formula, case, theory, remark, result
one Pt atom on free-standing monolayer 1T-PtSe2 with one Pt vacancy, at the first-order saddle point of the penetration path, r2SCAN+rVV10, -, "vertical displacement from the sheet midplane, upward positive 2.88 Å; Bader charge of Pt -0.07 e; Hirshfeld magnetic moment of Pt 0.14 μB; total magnetization 0 μB; nearest-neighbour Pt–Se distance 2.32 Å; sheet distortion energy (E_dist) 0.25 eV"
"single Ga atom on S-deficient freestanding monolayer GaS, one S atom removed from the top surface", at the global energy minimum, r2SCAN+rVV10, -, "vertical displacement from the sheet midplane, upward positive 1.65 Å; Bader charge of Ga 0.07 e; Hirshfeld magnetic moment of Ga 0.26 μB; total magnetization 1 μB; minimum Ga-Ga distance 2.33 Å"
single Ir atom on freestanding 1H-MoSe2 monolayer with one Se vacancy in the top Se layer, at the first-order saddle point of the penetration path, r2SCAN+rVV10, -, "vertical displacement from the sheet midplane, upward positive -1.58 Å; Bader charge of Ir -0.23 e; Hirshfeld magnetic moment of Ir 0.02 μB; total magnetization 1 μB; nearest-neighbour Ir–Mo distance 2.22 Å; nearest-neighbour Ir–Se distance 2.33 Å"
single Li atom on freestanding 1H-MoSe2 monolayer with one Se vacancy in the top Se layer, "as-landed position, atom supplied from below", r2SCAN+rVV10, this method missed its lab check, "vertical displacement from the sheet midplane, upward positive -3.16 Å"
"Mo/1T-HfS2 monolayer with one upper-face S monovacancy (one Mo atom, no substrate)", at the first-order saddle point of the penetration path, r2SCAN+rVV10, -, "vertical displacement from the sheet midplane, upward positive -0.80 Å; Bader charge of Mo 0.34 e; nearest-neighbour Mo–S distance 2.24 Å; nearest-neighbour Mo–Hf distance 2.61 Å; sheet distortion energy (E_dist) 4.50 eV"
"Al adatom on free-standing 1H-MoS2 monolayer with a MoS_3 vacancy cut from the upper face, one Mo removed with three of its S neighbours", "as-landed position, atom supplied from below", r2SCAN+rVV10, this method missed its lab check, "vertical displacement from the sheet midplane, upward positive -1.06 Å"
single Ag atom on freestanding 1H-MoS2 monolayer with one S vacancy in the top S layer, at the first-order saddle point of the penetration path, r2SCAN+rVV10, -, "vertical displacement from the sheet midplane, upward positive -0.18 Å; Bader charge of Ag 0.03 e; Hirshfeld magnetic moment of Ag 0.05 μB; total magnetization 1 μB; nearest-neighbour Ag–S distance 2.37 Å; nearest-neighbour Ag–Mo distance 2.45 Å"
one Al atom on free-standing monolayer 1H-WS2 with O in place of one S of the upper face, where it lands from above, r2SCAN+rVV10, this method missed its lab check, "vertical displacement from the sheet midplane, upward positive 2.88 Å"
one Bi atom on free-standing monolayer 1T-ZrS2 with one S vacancy in the upper face, at the transition state for passing through, r2SCAN+rVV10, -, "vertical displacement from the sheet midplane, upward positive -1.48 Å; Bader charge of Bi -0.07 e; Hirshfeld magnetic moment of Bi 0.02 μB; total magnetization 1 μB; nearest-neighbour Bi–S distance 2.69 Å; nearest-neighbour Bi–Zr distance 3.00 Å"
one Mg atom on free-standing monolayer 1H-NbS2 with one S vacancy in the upper face, where it lands from above, rev-vdW-DF2, the same calculation in r2SCAN+rVV10 missed its lab check, "vertical displacement from the sheet midplane, upward positive 2.28 Å"
"Co/1T-TiS2 monolayer with one upper-face S monovacancy (one Co atom, no substrate)", at the global energy minimum, r2SCAN+rVV10, -, "vertical displacement from the sheet midplane, upward positive -1.38 Å; Bader charge of Co 0.08 e; nearest-neighbour Co–S distance 2.08 Å; nearest-neighbour Co–Ti distance 2.54 Å"
"Ti/1T-PtSe2 monolayer with one upper-face Se monovacancy (one Ti atom, no substrate)", "as-landed position, atom supplied from below", r2SCAN+rVV10, this method missed its lab check, "vertical displacement from the sheet midplane, upward positive -2.06 Å"
single Cr atom on freestanding h-BN monolayer with a 21.8° tilt grain boundary of pentagon-heptagon (5-7) pairs containing N-N bonds, at the first-order saddle point of the penetration path, r2SCAN+rVV10, -, "vertical displacement from the sheet midplane, upward positive 2.10 Å; Bader charge of Cr 0.47 e; Hirshfeld magnetic moment of Cr 5.03 μB; total magnetization 6 μB; nearest-neighbour Cr–N distance 2.03 Å; sheet distortion energy (E_dist) 1.68 eV"
one Re atom on suspended single-layer 1H-MoS2 with one O substituting for S on the upper side, adsorbed from above, r2SCAN+rVV10, this method missed its lab check, "vertical displacement from the sheet midplane, upward positive 1.79 Å"
single Zn atom on freestanding 1H-MoS2 monolayer with one S vacancy in the top S layer, "as-landed position, atom supplied from below", r2SCAN+rVV10, this method missed its lab check, "vertical displacement from the sheet midplane, upward positive -4.12 Å"
one Pd atom on free-standing monolayer 1H-MoS2 with one S vacancy in the upper face, at the transition state for passing through, r2SCAN+rVV10, -, "vertical displacement from the sheet midplane, upward positive -0.39 Å; Bader charge of Pd -0.10 e; Hirshfeld magnetic moment of Pd 0.03 μB; total magnetization 0 μB; nearest-neighbour Pd–S distance 2.23 Å; nearest-neighbour Pd–Mo distance 2.40 Å"
"Mo adatom on free-standing 1H-WSe2 monolayer with a WSe_3 vacancy cut from the upper face, one W removed with three of its Se neighbours", adsorbed from above, r2SCAN+rVV10, this method missed its lab check, "vertical displacement from the sheet midplane, upward positive 0.25 Å"
"Au adatom on free-standing 1H-MoS2 monolayer with a MoS_3 vacancy cut from the upper face, one Mo removed with three of its S neighbours", "as-landed position, atom supplied from below", r2SCAN+rVV10, this method missed its lab check, "vertical displacement from the sheet midplane, upward positive -1.91 Å"
one Li atom on suspended single-layer 1H-MoS2 with one O substituting for S on the upper side, "as-landed position, atom supplied from below", r2SCAN+rVV10, this method missed its lab check, "vertical displacement from the sheet midplane, upward positive -3.06 Å"
one Na atom on suspended single-layer 1H-MoTe2 with one O substituting for Te on the upper side, at the first-order saddle point of the penetration path, r2SCAN+rVV10, a lower path may be missing, "vertical displacement from the sheet midplane, upward positive -1.28 Å; Bader charge of Na 0.77 e; Hirshfeld magnetic moment of Na 0.01 μB; total magnetization 1 μB; nearest-neighbour Na–Te distance 2.57 Å; nearest-neighbour Na–Mo distance 2.80 Å"
"single Rh atom on S-deficient freestanding monolayer GaS, one S atom removed from the top surface", at the global energy minimum, r2SCAN+rVV10, -, "vertical displacement from the sheet midplane, upward positive 0.12 Å; Bader charge of Rh -0.80 e; Hirshfeld magnetic moment of Rh 0.30 μB; total magnetization 1 μB; nearest-neighbour Rh–Ga distance 2.37 Å; nearest-neighbour Rh–S distance 2.52 Å"
single Zn atom on freestanding h-BN monolayer with a 21.8° tilt grain boundary of pentagon-heptagon (5-7) pairs containing N-N bonds, "as-landed position, atom supplied from below", r2SCAN+rVV10, this method missed its lab check, "vertical displacement from the sheet midplane, upward positive -3.17 Å"
Sn adatom on a free-standing 1H-WSe2 monolayer with a nearest-neighbour Se divacancy in the top layer, "as-landed position, atom supplied from below", r2SCAN+rVV10, this method missed its lab check, "vertical displacement from the sheet midplane, upward positive -3.37 Å"
single Na atom on freestanding 1H-TaS2 monolayer with one S vacancy in the top S layer, at the first-order saddle point of the penetration path, rev-vdW-DF2, -, "vertical displacement from the sheet midplane, upward positive -0.63 Å; Bader charge of Na 0.78 e; Hirshfeld magnetic moment of Na 0.00 μB; total magnetization 0 μB; nearest-neighbour Na–S distance 2.37 Å; nearest-neighbour Na–Ta distance 3.02 Å"